First-principles data

HSEsol gives In3Ir2Co in P-3m1, No. 164 a density of states within about 0.2 eV of the Fermi level of 0.298 states/eV per atom, a spin polarisation near the Fermi level of 29.32 % and a largest spin moment on one atom of 1.784 μB.
r2SCAN gives In2NiYb in Cmcm, No. 63 (-3% uniaxial strain along [010], other dimensions held) a density of states within about 0.2 eV of the Fermi level of 2.119 states/eV per atom, an energy relative to the unstrained cell of 5.988 meV/atom and a uniaxial stress, positive in tension of -3.385 GPa.